Computed values

compound, theory, remark, result
homogeneous gas-phase protolytic reaction between WCl₃I₃ and HI producing WCl₂I₄ and HCl, PBE0-D3(BJ) on a saddle from the learned potential OrbMol-v2, not checked against measurements; DFT didn't confirm this saddle, transition-state electronic energy relative to the separated reactants (singlet path) 78.8 kJ/mol
reaction of Ti(CH₃)Cl₃ with Si₂Cl₆ to form Ti(SiCl₃)Cl₃ and SiCl₃CH₃ in the gas phase, r²SCAN-D4 on a saddle from the learned potential OrbMol-v2, not checked against measurements; DFT didn't confirm this saddle, transition-state electronic energy relative to the separated reactants (singlet path) 190.4 kJ/mol
homogeneous gas-phase protolytic reaction between IrF₆ and H₂O₂ producing Ir(OOH)F₅ and HF, ωB97M-V on a saddle from the learned potential OrbMol-v2, not checked against measurements; DFT didn't confirm this saddle; strong spin-orbit coupling is left out, transition-state electronic energy relative to the separated reactants (doublet path) 70.4 kJ/mol